Computed values

## Co$_{3}$InSn$_{2}$ in #187
r2SCAN meta-GGA results
net moment: 0.00 μB/atom

## alpha-SrAl$_{2}$O$_{4}$
r2SCAN+rVV10 results
net moment: 0.00 μB/atom

## Cu2TiAl in Fm-3m
r2SCAN meta-GGA results
net moment: 0.00 μB/atom

## SrIn in #221
r2SCAN meta-GGA results
net moment: 0.00 μB/atom

## D03 Fe$_{3}$Ga
r2SCAN meta-GGA results
net moment: 1.92 μB/atom

## SrGaGe in #194
r2SCAN meta-GGA results
net moment: 0.00 μB/atom

## MgZn$_{2}$Te$_{3}$ in #9
r2SCAN meta-GGA results
net moment: 0.00 μB/atom

## Nb2V in I4/mmm
r2SCAN meta-GGA results
net moment: 0.00 μB/atom

## BaSrPb$_{6}$ in #225
r2SCAN meta-GGA results
net moment: 0.00 μB/atom

## orthorhombic MnCoSi
r2SCAN meta-GGA results
net moment: 1.32 μB/atom

## Zr$_{2}$Al in #140
r2SCAN meta-GGA results
net moment: 0.00 μB/atom

## TiN
r2SCAN meta-GGA results
net moment: 0.00 μB/atom